First-principles data

GdCuCd7Zn7Te8Se8 [Cm], (31-1) surface | r2SCAN+rVV10 | surface energy: 0.47 J/m2
LaNi₃Ge₃ (114̄) surface [C2/m, no. 12], ISPIN = 1 | r2SCAN meta-GGA | surface energy: 1.07 J/m2
Rb2SiO3 [Cmce], (001) surface | r2SCAN meta-GGA | surface energy: 0.26 J/m2
K2WO4 [C2/m], (11-1) surface | r2SCAN meta-GGA | surface energy: 0.28 J/m2
Tl₂MgO₄ (110) surface [Fd3̄m, no. 227] | r2SCAN meta-GGA | surface energy: 0.92 J/m2
Lu₂Co₃Ga (202̄3) surface [P6₃/mmc, no. 194] | r2SCAN meta-GGA | surface energy: 1.79 J/m2
Sc2WRe3 [P63/mmc], (10-11) surface | r2SCAN meta-GGA | surface energy: 2.87 J/m2
RbGa₃O₅ (010) surface [Pmma, no. 51] | r2SCAN meta-GGA | surface energy: 1.04 J/m2